Simulation summary

ZB GaAs, defect pair of S substituting for As and a Ga vacancy, charge -1, spin 1/2, about Cs symmetry, nucleus: As with 4 Ga at 2.45 to 2.50 Å, 4.17 Å from the atom with the most spin, mean of 2 alike / PBEsol on HSE06 geometries / quadrupole coupling eQVzz/h of ⁷⁵As 12.9 MHz / net spin on the atom (in its Voronoi cell) 0.037 electrons
the reaction CH3CH2I* → CH3CHI* + H* on Rh(111) precovered with 3.0 CH2CHCH2 per nm², 1.01 nm² cell / optB88-vdW//rev-vdW-DF2 (remark: the same calculation in rev-vdW-DF2 missed its lab check on clean surfaces' barriers; the barrier may be too high, as the path starts above the reactants' lowest state) / activation barrier from the adsorbed reactant 1.06 eV
one H2 molecule on suspended single-layer hexagonal BN containing an 16-atom vacancy of four rings fused as in pyrene, with 10 edge atoms each passivated by a single H, faces of the relaxed defect differ, and one is labelled the upper face / HSE06-D3(BJ) on r2SCAN+rVV10 geometries (remark: r2SCAN+rVV10 missed its lab check on the few such cases measured) / adsorption energy (in its physisorption well on the upper side, negative if bound) -0.073 eV
V_O defect in amorphous In-Y oxide, In/Y = 5/1, Fermi energy at EC, chemical potential set by ½O2 / DFT-HSE06 (remark: a learned potential made the glass; not checked against measurements) / standard deviation over sites of the formation energy (charge +2) 0.53 eV
FeSi2 (P4/mmm), antisite disorder, long-range order parameter 0.74, where 1 is ordered and 0 random, begun with parallel moments / DFT-PBEsol (remark: not fully relaxed) / root-mean-square displacement of the atoms from their lattice sites 0.29 Å / largest principal strain against the perfect crystal at equal volume (in any cell, uncertain by up to 2 points) 2.8 %
NO on Si(100)(2×1) with a single NH2 and a single H on each dimer, the NH2 groups aligned on one side of the row, 0.85 intact molecules per nm² / r2SCAN+rVV10 (remark: not checked against measurements; at best metastable, as a reacted form is lower in r2SCAN+rVV10) / adsorption energy (negative if bound) -0.22 eV
rutile SnO2 (#136), defect pair of Ga substituting for Sn and Ta substituting for Sn, charge +1, spin 1/2, about Cs symmetry, nucleus: O with 1 Ga at 2.16 Å and 2 Sn at 2.19 to 2.21 Å, with the most spin / DFT-HSE06 / principal ¹⁷O hyperfine value (smallest in size) 78.5 MHz / principal ¹⁷O hyperfine value (middle in size) 79.3 MHz / principal ¹⁷O hyperfine value (largest in size) -317 MHz / core-polarization part of the isotropic ¹⁷O hyperfine coupling 114 MHz
monoclinic HfO2, defect pair of Ca substituting for Hf and interstitial H, N↑ − N↓ equivalent to 1 μB at q = -2 and 0 μB at q = -3, higher-lying local minimum at q = -2 / HISS (remark: one charge is never the lowest (negative U); the pair isn't bound at some charges; the host also self-traps holes; from an extrapolated curve; such barriers missed their lab check, and real ones can be far lower) / classical capture barrier from the configuration-coordinate curves (hole capture at charge -3) 0.83 eV
gaseous PhCN, name: benzonitrile / binary-encounter-Bethe (BEB) theory on G0W0 levels//ωB97X-D3(BJ) (remark: not checked against measurements) / electron-impact ionization rate coefficient (Maxwellian electrons, kT = 2 eV) 3.4e-16 m³/s / electron-impact ionization rate coefficient (Maxwellian electrons, kT = 3 eV) 2.9e-15 m³/s / electron-impact ionization rate coefficient (Maxwellian electrons, kT = 5 eV) 2e-14 m³/s / electron-impact ionization rate coefficient (Maxwellian electrons, kT = 10 eV) 1.1e-13 m³/s
amorphous gallium zinc oxide with an atomic Ga:Zn ratio of 1:5, O atom (neighbours Ga at 1.87 Å (which has 4 O), Zn at 1.96 Å (4 O), Zn at 2.02 Å (3 O), Zn at 2.26 Å (4 O); 2.62 Å from the defect) at an O vacancy (charge 0; the missing O was bonded to 1 Ga and 2 Zn; nearest metals Ga at 1.5 Å, Zn at 1.5 Å, Zn at 1.8 Å, Ga at 3.1 Å and Zn at 3.2 Å) / LAK ΔSCF on r2SCAN geometries (remark: not checked against measurements; a learned potential made the glass) / core-level O 1s binding-energy shift (relative to its element's mean in the defect-free film) 0.13 eV
first Si-N cleavage intermediate (silicon nitride cluster model SiF3-NHSi(NH2)3, etching species HF2⁻, aqueous), 3 further explicit waters, etchant at 1 mol/L, associative path; at this point: adduct / ωB97M-V/SMD//B3LYP-D4 / Si-N Wiberg bond order (bond to the leaving group) 0.76 / intrinsic atomic orbital charge on the central Si 2.00 e / intrinsic atomic orbital charge on the leaving N -1.20 e
α-cristobalite SiO2(101) surface with 4.9 single silanol groups per nm², band of the O-H stretch of weakly hydrogen-bonded OH bonded to Si (one mode per cell) at the reacting site before the step O-HfCl3* + tBuOH → O-HfCl2(OtBu)* + HCl (earlier: HfCl4 binds at O-H and loses Cl as HCl), 1.6 nm² supercell / r2SCAN+rVV10 / mean length of the stretching bonds 0.963 Å / Cartesian force constant between the bond's two atoms (along the bond) 49.5 eV/Å² / hydrogen-bond length from H to O 2.48 Å
diffusion of the interstitial C along the Σ9 (221)[1-10] symmetric tilt grain boundary in CsCl-type RuAl / DFT-r2SCAN (remark: not checked against measurements) / migration barrier (along [1-10]) 1.34 eV / migration barrier (along [11-4]) 2.12 eV / migration barrier in the easiest direction minus the bulk's -0.38 eV / migration barrier in the easiest direction minus the bulk's, plus the segregation energy -1.35 eV
bare tetragonal SrTiO3(001), TiO2-ended, ordered monolayer of the amine C10H6F17N (R-NH2 → RNH2*, R = 1H,1H,2H,2H-perfluorodecyl), 1.65 molecules per nm², 1 per cell / rev-vdW-DF2 (remark: not checked against measurements) / reaction energy per molecule (from the uncoated surface and the gas, negative if favourable) -2.04 eV / reaction energy per area (from the uncoated surface and the gas, negative if favourable) -3.4 eV/nm²
4H-SiC(0001), with one H on each top Si atom, after adsorbing 6.1 HCl per nm², 0.98 nm² cell / r2SCAN+rVV10 (remark: a rebuilt layer, which a real surface needn't reach; on the hexagonally stacked one of this polytype's two terraces) / mean Bader charge after the modification (lifted surface C bonded to 1 H of the added atoms) -1.83 e
Pd2Si (#189), interstitial B (B_i) diffusion, B adjacent to 4 Pd and 2 Si at the highest saddle of the three-dimensional diffusion path, with host Si shifted out of lattice positions / DFT-r2SCAN / shortest B-Pd distance 2.00 Å / shortest B-Si distance 2.06 Å / distance of B from the nearest ideal Si site (a vacated one) 1.36 Å / length of B's hop 2.25 Å